- the aqueous oxidation of the Si-Sn bond of SiF3-SnH3 (a cluster model of SiGeSn) by HO2⁻, 3 further explicit waters, etchant at 1 mol/L, multistep oxidation: r2SCAN-D4/SMD//B3LYP-D4 (remark: this method missed its lab check) ΔG(INT7) vs. separated reactants (adduct, 25 °C) -64.1 kJ mol⁻¹, Gibbs energy of the eighth transition state relative to the separated reactants (Sn-O forms, Si-Sn breaks and O-O breaks, 25 °C) -68.1 kJ/mol, product-complex free energy at 25 °C, referenced to the free reactants -519.3 kJ mol⁻¹
- the aqueous cleavage of the Si-N bond of Si(NH2)2F-NHSiH3 (a cluster model of silicon nitride) by F⁻, 6 further explicit waters, etchant at 1 mol/L, associative path: PBE0-D3(BJ)/SMD//B3LYP-D4 (remark: this method missed its lab check) ΔG(INT7) vs. separated reactants (adduct, 25 °C) 28.2 kJ mol⁻¹, Gibbs energy of the eighth transition state relative to the separated reactants (H transfer, 25 °C) 31.3 kJ/mol, Gibbs energy of the eighth intermediate relative to the separated reactants (adduct, 25 °C) 35.6 kJ/mol, product-complex free energy at 25 °C, referenced to the free reactants -20.8 kJ mol⁻¹
- SiF3-NHSiH3 + H2O reaction in aqueous solution (H2PO4⁻-assisted Si–N cleavage, silicon nitride cluster model), 3 further explicit waters, etchant at 1 mol/L, associative path: ωB97M-V/SMD//B3LYP-D4 (remark: this method missed its lab check) ΔG(INT7) vs. separated reactants (adduct, 25 °C) -30.9 kJ mol⁻¹, Gibbs energy of the eighth transition state relative to the separated reactants (Si-N breaks, 25 °C) -7.8 kJ/mol, product-complex free energy at 25 °C, referenced to the free reactants -45.1 kJ mol⁻¹